Simulation summary

With r2SCAN, we obtain for Pd2Ag2Ga7 (C2/m) a volume of 16.5 Å^3/atom.